Calculated properties

compound & case & functional & remark & polar displacement in the film's middle as a share of the bulk's (along the bulk's direction) [%] & polar displacement of the cations relative to the anions in the film's middle (in-plane magnitude) [Å] & polar displacement of the cations relative to the anions in the film's middle (toward the positive face) [Å] \\
\hline
a free-standing (0001) film of 7 cation layers cut from wurtzite (P63mc) ZnO & 2×2 cell, with 2 × (OH⁻ added on the positive face and H⁺ added on the negative face) per 36 Å² cell & r2SCAN+rVV10 & not checked against measurements & 103 & 0.001 & 0.641 \\